First-principles data

Q: What does r²SCAN+rVV10 give for cubic zinc-blende GaN with 4.17% of the cations substituted by Sb (stress-free, one quasi-random Ga46Sb2N48 cell) (remark: the same calculation in HSE06 missed its lab check)?
A: The theoretical band gap (counting any defect levels) is 0.50 eV.

Q: What does HSE06 on r²SCAN+rVV10 geometries give for monoclinic Hf0.5Zr0.5O2, space group P21/c, doped with strontium (3.12% of cation sites) and containing 1.56% compensating oxygen vacancies (clamped to the polar phase's (001) plane at -2% biaxial strain, in its own lowest orientation, one quasi-random Zr16Hf15SrO63 cell) (remark: not checked against measurements)?
A: The theoretical band gap (counting any defect levels) is 5.38 eV.